Calculated properties

formula & case & functional & remark & ionization potential (IP) [eV] \\
\hline
NbS$_2$H & 2D sheet, 2L, parallel orientation, S eclipsing S & HSE06+D3 & - & 7.0 \\
GaTeSiAs & sheet, two layers, parallel, Te over Te & PBEsol+D3(BJ) & doubtful & 4.9 \\
Sb2S2Te & sheet, two layers, parallel, S over Sb & HSE06+D3 & - & 6.2 \\
PbZnSeTe & 2D sheet, 180°-twisted bilayer, Se-on-Zn stacking & v2-sregTM & doubtful & 5.4 \\